Cd4S3Se in P3m1, #156; PBEsol; calculated energy band gap 0.73 eV
TaWMoP3 in Cm; LAK; DOS within ~0.2 eV of EF 0.479 states/eV per atom
Ta4SSe7 in P3m1; LDA; ΔEf -0.88 eV per atom
Al5P4As in Cm, #8; HSE06@PBE; calculated lowest direct band-gap energy E_dir 2.541 eV